{"compound": "dissociation of adsorbed CH2NH2 into adsorbed CH2 and NH2 on Ni/Si-terminated NiSi(010) (lattice parameters b < a < c)", "method": "harmonic transition-state theory on r²SCAN+rVV10//rev-vdW-DF2", "remark": "the same calculation in rev-vdW-DF2 missed its lab check on barriers", "log10 of the forward rate constant in s⁻¹ at 200 °C": 1.6, "log10 of the forward rate constant in s⁻¹ at 300 °C": 3.8, "log10 of the forward rate constant in s⁻¹ at 400 °C": 5.4, "log10(k_rev/s⁻¹) at 300 °C, per site at unit coverages": -1.8}
{"compound": "SiHI3_ads → SiHI2_ads + I_ads on silicon-terminated Mo5Si3(110)", "method": "harmonic transition-state theory on optB88-vdW//rev-vdW-DF2", "remark": "the same calculation in rev-vdW-DF2 missed its lab check on barriers; it probably has a faster way to split; DFT didn't follow the whole path", "log10 of the forward rate constant in s⁻¹ at 200 °C": 10.9, "log10 of the forward rate constant in s⁻¹ at 300 °C": 11.2, "log10 of the forward rate constant in s⁻¹ at 400 °C": 11.4, "log10(k_rev/s⁻¹) at 300 °C, per site at unit coverages": -8.5, "log10 of the reactive sticking coefficient at 300 °C": 0.0}
{"compound": "reaction Mo(PhEt)* + O* → Mo* + cyclo[C(CH2CH3)(O)CHCHCHCHCH]* on Mo(110)", "system": "PhEt: ethylbenzene", "method": "harmonic transition-state theory on rev-vdW-DF2", "remark": "this method missed its lab check on barriers; an adsorbate's ring lies on the surface, and has nearly left its metal; the saddle is only one stage's, and another may be higher; the barrier may be far too high, as the path may not begin at the reactant's lowest pose; DFT didn't follow the whole path", "log10 of the forward rate constant in site⁻¹ s⁻¹ at 200 °C and unit coverages": -18.4, "log10 of the forward rate constant in site⁻¹ s⁻¹ at 300 °C and unit coverages": -13.0, "log10 of the forward rate constant in site⁻¹ s⁻¹ at 400 °C and unit coverages": -9.3}
{"compound": "SiHN(CH3)2* → SiN(CH3)2* + H* on the Sc/Si-terminated ScSi(010) surface (lattice constants c < a < b)", "method": "harmonic transition-state theory on r²SCAN+rVV10//rev-vdW-DF2", "remark": "the same calculation in rev-vdW-DF2 missed its lab check on barriers", "log10 of the forward rate constant in s⁻¹ at 200 °C": 8.6, "log10 of the forward rate constant in s⁻¹ at 300 °C": 9.4, "log10 of the forward rate constant in s⁻¹ at 400 °C": 10.0, "log10(k_rev/s⁻¹) at 300 °C, per site at unit coverages": 7.3}
{"compound": "dissociation of adsorbed Ir(CH2CHCH2)3 into adsorbed Ir(CH2CHCH2)2(CH2CHCH) and H on Ir(111)", "method": "harmonic transition-state theory on optB88-vdW//rev-vdW-DF2", "remark": "the same calculation in rev-vdW-DF2 missed its lab check on barriers", "log10 of the forward rate constant in s⁻¹ at 200 °C": 9.9, "log10 of the forward rate constant in s⁻¹ at 300 °C": 10.4, "log10 of the forward rate constant in s⁻¹ at 400 °C": 10.7, "log10(k_rev/s⁻¹) at 300 °C, per site at unit coverages": -11.3}
{"compound": "bond-breaking step that turns adsorbed SiHI2 into adsorbed SiHI plus iodine adatom on Si/Ti-terminated Ti5Si3(0001)", "method": "harmonic transition-state theory on r²SCAN+rVV10//rev-vdW-DF2", "remark": "the same calculation in rev-vdW-DF2 missed its lab check on barriers; run without spin, with rev-vdW-DF2's change with spin added; the program warned about an electronic state; further bonds break past the saddle", "log10 of the forward rate constant in s⁻¹ at 200 °C": 4.1, "log10 of the forward rate constant in s⁻¹ at 300 °C": 5.6, "log10 of the forward rate constant in s⁻¹ at 400 °C": 6.7, "log10(k_rev/s⁻¹) at 300 °C, per site at unit coverages": -6.2}
{"compound": "reaction Rh(acac)(cod)* + O* → Rh(cod)* + CH3C(O)2CHC(CH3)O* on Rh(111) precovered with 7.6 O per nm²", "system": "1.57 nm² cell, acac: acetylacetonate, cod: 1,5-cyclooctadiene", "method": "harmonic transition-state theory on rev-vdW-DF2", "remark": "this method missed its lab check on clean surfaces' barriers; the layer rearranges into a higher form than its reference, and a lower one may exist; the layer has a lower arrangement that the search missed; the barrier may be too high, as the path starts above the reactants' lowest state; the search may have missed a lower arrangement of the layer; the barrier may be too low, as DFT didn't follow the whole path; DFT didn't follow the whole path; may be too fast, as any rise to the separated fragments isn't counted", "log10 of the forward rate constant in site⁻¹ s⁻¹ at 200 °C and unit coverages": -6.3, "log10 of the forward rate constant in site⁻¹ s⁻¹ at 300 °C and unit coverages": -3.1, "log10 of the forward rate constant in site⁻¹ s⁻¹ at 400 °C and unit coverages": -0.9}
{"compound": "elementary step NH2* → NH* + H* on NH-precovered Ru(10-15) (8.9 NH/nm²)", "system": "slab area 1.35 × 10⁻¹⁴ cm² per cell", "method": "harmonic transition-state theory on r²SCAN+rVV10//rev-vdW-DF2", "remark": "the same calculation in rev-vdW-DF2 missed its lab check on clean surfaces' barriers", "log10 of the forward rate constant in s⁻¹ at 200 °C": -1.1, "log10 of the forward rate constant in s⁻¹ at 300 °C": 1.5, "log10 of the forward rate constant in s⁻¹ at 400 °C": 3.4}
{"compound": "the reaction CH2NC* → CH2* + CN* on Si/Ti-terminated C54-TiSi2(131) (axes a < b < c)", "method": "harmonic transition-state theory on r²SCAN+rVV10//rev-vdW-DF2", "remark": "the same calculation in rev-vdW-DF2 missed its lab check on barriers", "log10 of the forward rate constant in s⁻¹ at 200 °C": 2.5, "log10 of the forward rate constant in s⁻¹ at 300 °C": 4.3, "log10 of the forward rate constant in s⁻¹ at 400 °C": 5.5, "log10(k_rev/s⁻¹) at 300 °C, per site at unit coverages": -4.5}
{"compound": "reaction PtF6* → PtF5* + F* on Si-terminated PtSi(011) (axes b < a < c) precovered with 5.1 F per nm²", "system": "slab area 1.58 × 10⁻¹⁴ cm² per cell", "method": "harmonic transition-state theory on RPBE//rev-vdW-DF2", "remark": "the surface itself rearranges; an adsorbed state may be short-lived; the barrier may be too high, as the path starts above the reactants' lowest state; the layer rearranges into a higher form than its reference, and a lower one may exist; a lower path, on which other bonds change too, may exist; may be too fast, as any rise to the separated fragments isn't counted; further bonds break past the saddle", "log10 of the forward rate constant in s⁻¹ at 200 °C": 9.7, "log10 of the forward rate constant in s⁻¹ at 300 °C": 10.3, "log10 of the forward rate constant in s⁻¹ at 400 °C": 10.7}
{"compound": "reaction Ru(acac)2(CO)2* → Ru(acac)(CO)2* + acac* on Al-terminated RuAl(100) precovered with 22.3 Ru per nm²", "system": "1.61 nm² cell, acac: acetylacetonate", "method": "harmonic transition-state theory on optB88-vdW//rev-vdW-DF2", "remark": "the same calculation in rev-vdW-DF2 missed its lab check on clean surfaces' barriers; the program warned about an electronic state; the search may have missed a lower arrangement of the layer; DFT didn't follow the whole path; may be too fast, as any rise to the separated fragments isn't counted", "log10 of the forward rate constant in s⁻¹ at 200 °C": 7.3, "log10 of the forward rate constant in s⁻¹ at 300 °C": 8.2, "log10 of the forward rate constant in s⁻¹ at 400 °C": 8.9, "log10 of the reactive sticking coefficient at 300 °C": 0.0}
{"compound": "bond-breaking step that turns adsorbed CH3Cl into adsorbed CH3 plus chlorine adatom on Hf/N-terminated HfN(100)", "method": "harmonic transition-state theory on rev-vdW-DF2", "remark": "this method missed its lab check on barriers", "log10 of the forward rate constant in s⁻¹ at 200 °C": 12.1, "log10 of the forward rate constant in s⁻¹ at 300 °C": 12.2, "log10 of the forward rate constant in s⁻¹ at 400 °C": 12.3, "log10(k_rev/s⁻¹) at 300 °C, per site at unit coverages": -13.0, "log10 of the reactive sticking coefficient at 300 °C": 0.0}
{"compound": "the reaction SiH2Cl2* → SiHCl2* + H* on Si-terminated IrSi(011) (axes b < a < c) precovered with 7.6 Si per nm²", "system": "1.57 nm² cell", "method": "harmonic transition-state theory on rev-vdW-DF2", "remark": "this method missed its lab check on clean surfaces' barriers", "log10 of the forward rate constant in s⁻¹ at 200 °C": 10.5, "log10 of the forward rate constant in s⁻¹ at 300 °C": 10.7, "log10 of the forward rate constant in s⁻¹ at 400 °C": 10.8, "log10 of the reactive sticking coefficient at 300 °C": -1.6}
{"compound": "CH2CCHN(ads) → CH2CCN(ads) + H(ads) on Al/Cu-terminated θ-CuAl2(101)", "method": "harmonic transition-state theory on optB88-vdW//rev-vdW-DF2", "remark": "the same calculation in rev-vdW-DF2 missed its lab check on barriers; the surface itself rearranges", "log10 of the forward rate constant in s⁻¹ at 200 °C": -0.2, "log10 of the forward rate constant in s⁻¹ at 300 °C": 2.2, "log10 of the forward rate constant in s⁻¹ at 400 °C": 3.9, "log10(k_rev/s⁻¹) at 300 °C, per site at unit coverages": 7.0}
{"compound": "the reaction H2* → 2 H* on Al-terminated NiAl(100)", "method": "harmonic transition-state theory on RPBE//rev-vdW-DF2", "log10 of the forward rate constant in s⁻¹ at 200 °C": 6.9, "log10 of the forward rate constant in s⁻¹ at 300 °C": 7.4, "log10 of the forward rate constant in s⁻¹ at 400 °C": 7.7, "log10(k_rev/s⁻¹) at 300 °C, per site at unit coverages": 3.3, "log10 of the reactive sticking coefficient at 300 °C": -4.1}
{"compound": "Ta(CH3OH)(CH3O)4(NH)* → Ta(CH3O)4(NH)* + CH3OH* on the N-terminated ε-TaN(10-11) surface", "method": "harmonic transition-state theory on r²SCAN+rVV10//rev-vdW-DF2", "remark": "the same calculation in rev-vdW-DF2 missed its lab check on barriers; an earlier saddle may be higher; no saddle was found on the path", "log10 of the forward rate constant in s⁻¹ at 200 °C": 13.0, "log10 of the forward rate constant in s⁻¹ at 300 °C": 13.1, "log10 of the forward rate constant in s⁻¹ at 400 °C": 13.1, "log10(k_rev/s⁻¹) at 300 °C, per site at unit coverages": -0.4}
{"compound": "Rh(CH2CHCH2)(CO)2* decomposition to Rh(CH2CHCH)(CO)2* + H* over Al/Rh-terminated RhAl(110) with 15.8 atoms/nm² of predeposited rhodium", "system": "slab area 1.01 × 10⁻¹⁴ cm² per cell", "method": "harmonic transition-state theory on rev-vdW-DF2", "remark": "this method missed its lab check on clean surfaces' barriers; it may split as it lands; may be too fast, as any rise to the separated fragments isn't counted", "log10 of the forward rate constant in s⁻¹ at 200 °C": 12.0, "log10 of the forward rate constant in s⁻¹ at 300 °C": 12.1, "log10 of the forward rate constant in s⁻¹ at 400 °C": 12.2}
{"compound": "splitting of surface-bound MoO2Cl2 into adsorbed MoO2Cl and one chlorine adatom on the silicon-terminated (112) face of tetragonal MoSi2 precovered with 5.6 iodine atoms per square nanometer", "system": "slab area 1.24 × 10⁻¹⁴ cm² per cell", "method": "harmonic transition-state theory on rev-vdW-DF2", "remark": "this method missed its lab check on clean surfaces' barriers; the surface itself rearranges; the layer rearranges into a higher form than its reference, and a lower one may exist; the search may have missed a lower arrangement of the layer; only an estimate, as no saddle converged; may be too fast, as any rise to the separated fragments isn't counted; further bonds break past the saddle", "log10 of the forward rate constant in s⁻¹ at 200 °C": 7.7, "log10 of the forward rate constant in s⁻¹ at 300 °C": 8.6, "log10 of the forward rate constant in s⁻¹ at 400 °C": 9.2, "common logarithm of the reaction probability per surface collision from the gas phase at 300 °C, layer blocking not included": 0.0}
{"compound": "the reaction AlH* → Al* + H* on Pt(111)", "method": "harmonic transition-state theory on RPBE//rev-vdW-DF2", "remark": "no saddle, as the path falls straight to the products", "log10 of the forward rate constant in s⁻¹ at 200 °C": 9.4, "log10 of the forward rate constant in s⁻¹ at 300 °C": 10.1, "log10 of the forward rate constant in s⁻¹ at 400 °C": 10.6, "log10(k_rev/s⁻¹) at 300 °C, per site at unit coverages": 11.5}
{"compound": "reaction ZrCpCl2* + Al(CH3)2Cl2* → Zr(CH3)CpCl2* + Al(CH3)Cl2* on Al-terminated D023-ZrAl3(110)", "method": "harmonic transition-state theory on optB88-vdW//rev-vdW-DF2", "remark": "the same calculation in rev-vdW-DF2 missed its lab check on barriers", "log10 of the forward rate constant in site⁻¹ s⁻¹ at 200 °C and unit coverages": -5.7, "log10 of the forward rate constant in site⁻¹ s⁻¹ at 300 °C and unit coverages": -2.6, "log10 of the forward rate constant in site⁻¹ s⁻¹ at 400 °C and unit coverages": -0.4, "log10(k_rev/s⁻¹) at 300 °C, per site at unit coverages": -0.1}